Calculated properties

Compound; Space group; Functional; D(E) averaged from about 0.2 eV below to about 0.2 eV above E_F [states/eV per atom]
hexagonal Zr₆RuIn₂; P-62m, hexagonal; DFT-LDA; 1.086